Calculated properties

* Cd3BeS4 [#121]: r2SCAN conduction-band density-of-states effective mass 0.21 m₀, 300 K effective density of conduction-band states NC 2.4e+18 cm⁻³, energy difference between the first and second conduction bands 1.57 eV, effective mass of holes 0.87 m₀, valence-band density-of-states effective mass 1.6 m₀, valence-band effective DOS at 300 K 5.2e+19 cm⁻³
* CeGe2O6 [#15]: r2SCAN conduction-band density-of-states effective mass 38 m₀, 300 K effective density of conduction-band states NC 5.9e+21 cm⁻³, energy difference between the first and second conduction bands 0.00 eV, effective mass of holes 11 m₀, valence-band density-of-states effective mass 16 m₀, valence-band effective DOS at 300 K 1.6e+21 cm⁻³
* Ba3SrSn2O6 [#164]: r2SCAN conduction-band density-of-states effective mass 1.1 m₀, 300 K effective density of conduction-band states NC 2.8e+19 cm⁻³, energy difference between the first and second conduction bands 1.78 eV, effective mass of holes 1.0 m₀, valence-band density-of-states effective mass 1.0 m₀, valence-band effective DOS at 300 K 2.7e+19 cm⁻³
* CuSn2TeS3 [#166]: r2SCAN+rVV10 conduction-band density-of-states effective mass 2.2 m₀, 300 K effective density of conduction-band states NC 8.3e+19 cm⁻³, energy difference between the first and second conduction bands 0.00 eV, effective mass of holes 1.0 m₀, valence-band density-of-states effective mass 5.1 m₀, valence-band effective DOS at 300 K 2.9e+20 cm⁻³
* ZnTeO4 [#15]: r2SCAN conduction-band density-of-states effective mass 0.36 m₀, 300 K effective density of conduction-band states NC 5.5e+18 cm⁻³, energy difference between the first and second conduction bands 2.74 eV, effective mass of holes 3.6 m₀, valence-band density-of-states effective mass 11 m₀, valence-band effective DOS at 300 K 9.4e+20 cm⁻³
* Na2AgCrBr6 [#146]: r2SCAN+U+rVV10 conduction-band density-of-states effective mass 2.2 m₀, 300 K effective density of conduction-band states NC 8.1e+19 cm⁻³, E(next same-spin CB) − E(lowest CB) 0.44 eV, energy of the opposite-spin conduction band minimum above the CBM 1.44 eV, effective mass of holes 2.0 m₀, valence-band density-of-states effective mass 3.3 m₀
* Rb2Ce2MgSe6 [C2/m]: r2SCAN+rVV10 conduction-band density-of-states effective mass 28 m₀, 300 K effective density of conduction-band states NC 3.7e+21 cm⁻³, energy difference between the first and second conduction bands 0.00 eV, effective mass of holes 2.8 m₀, valence-band density-of-states effective mass 6.9 m₀, valence-band effective DOS at 300 K 4.5e+20 cm⁻³
* Rb2KAt3 [#164]: r2SCAN+rVV10 conduction-band density-of-states effective mass 0.28 m₀, 300 K effective density of conduction-band states NC 3.7e+18 cm⁻³, energy difference between the first and second conduction bands 1.26 eV, effective mass of holes 2.2 m₀, valence-band density-of-states effective mass 3.7 m₀, valence-band effective DOS at 300 K 1.8e+20 cm⁻³
* NaMnAs [#129]: r2SCAN conduction-band density-of-states effective mass 2.6 m₀, 300 K effective density of conduction-band states NC 1.1e+20 cm⁻³, E(next same-spin CB) − E(lowest CB) 0.00 eV, effective mass of holes 0.69 m₀, valence-band density-of-states effective mass 2.6 m₀, valence-band effective DOS at 300 K 1e+20 cm⁻³
* C6H6Br3N [#11]: r2SCAN+rVV10 conduction-band density-of-states effective mass 3.7 m₀, 300 K effective density of conduction-band states NC 1.8e+20 cm⁻³, energy difference between the first and second conduction bands 0.28 eV, effective mass of holes 2.5 m₀, valence-band density-of-states effective mass 2.8 m₀, valence-band effective DOS at 300 K 1.2e+20 cm⁻³
* Rb5AuI4 [#139]: r2SCAN+rVV10 conduction-band density-of-states effective mass 1.7 m₀, 300 K effective density of conduction-band states NC 5.3e+19 cm⁻³, energy difference between the first and second conduction bands 0.99 eV, effective mass of holes 3.3 m₀, valence-band density-of-states effective mass 6.3 m₀, valence-band effective DOS at 300 K 4e+20 cm⁻³
* CuSnF6 [P-1]: r2SCAN conduction-band density-of-states effective mass 40 m₀, 300 K effective density of conduction-band states NC 6.4e+21 cm⁻³, E(next same-spin CB) − E(lowest CB) 1.74 eV, effective mass of holes 14 m₀, valence-band density-of-states effective mass 9.7 m₀, valence-band effective DOS at 300 K 7.6e+20 cm⁻³
* Gd5Tc2O12 [C2/m]: r2SCAN conduction-band density-of-states effective mass 12 m₀, 300 K effective density of conduction-band states NC 1.1e+21 cm⁻³, E(next same-spin CB) − E(lowest CB) 0.94 eV, effective mass of holes 6.2 m₀, valence-band density-of-states effective mass 5.9 m₀, valence-band effective DOS at 300 K 3.6e+20 cm⁻³
* KMnO2 [P21/m]: r2SCAN+U conduction-band density-of-states effective mass 2.7 m₀, 300 K effective density of conduction-band states NC 1.1e+20 cm⁻³, E(next same-spin CB) − E(lowest CB) 0.04 eV, energy of the opposite-spin conduction band minimum above the CBM 0.02 eV, effective mass of holes 22 m₀, valence-band density-of-states effective mass 12 m₀
* K2ThRe2N6 [C2/m]: r2SCAN conduction-band density-of-states effective mass 2.2 m₀, 300 K effective density of conduction-band states NC 8.1e+19 cm⁻³, energy difference between the first and second conduction bands 0.92 eV, effective mass of holes 1.9 m₀, valence-band density-of-states effective mass 3.6 m₀, valence-band effective DOS at 300 K 1.7e+20 cm⁻³
* BaSr4H10 [#166]: r2SCAN conduction-band density-of-states effective mass 1.3 m₀, 300 K effective density of conduction-band states NC 3.8e+19 cm⁻³, energy difference between the first and second conduction bands 0.36 eV, effective mass of holes 0.43 m₀, valence-band density-of-states effective mass 0.41 m₀, valence-band effective DOS at 300 K 6.6e+18 cm⁻³